gaseous MoBr2(CO)2⁻, doublet, anion of: dibromodicarbonylmolybdenum by ωB97X-D3(BJ) -> vibrational zero-point energy 0.483 eV, lowest harmonic frequency 52 cm-1, highest vibrational frequency in the harmonic approximation 2006 cm-1